DFT results

With r²SCAN, we obtain for YPt2Zn5 [Immm] an electrons per atom (filled shells, Y 4d) of 2.3, a band centre from the Fermi level (filled shells, Y 4d) of -2.51 eV, an electrons per atom (filled shells, Pt 5d) of 9.3, a band centre from the Fermi level (filled shells, Pt 5d) of -3.52 eV, an electrons per atom (filled shells, Zn 3d) of 10 and a band centre from the Fermi level (filled shells, Zn 3d) of -7.43 eV.
Calculations on C12H14Cl2N2O2 [C2/c] with r2SCAN+rVV10 yield an electrons per atom (filled shells, N 2p) of 3.7, a band centre from the valence band top (filled shells, N 2p) of -5.17 eV, an electrons per atom (filled shells, Cl 3p) of 5.1 and a band centre from the valence band top (filled shells, Cl 3p) of -2.54 eV.
With r2SCAN+rVV10, we obtain for Bi2OSe2 [Cmc21] an electrons per atom (filled shells, Bi 6s) of 1.9, a band centre from the valence band top (filled shells, Bi 6s) of -9.80 eV, an electrons per atom (filled shells, Bi 6p) of 1.8, a band centre from the valence band top (filled shells, Bi 6p) of -3.54 eV, an electrons per atom (filled shells, O 2p) of 4.9 and a band centre from the valence band top (filled shells, O 2p) of -3.27 eV.
Calculations on Sn2MgLa2 [P4/mbm] with r²SCAN yield an electrons per atom (filled shells, Sn 5p) of 3.1 and a band centre from the Fermi level (filled shells, Sn 5p) of -2.02 eV.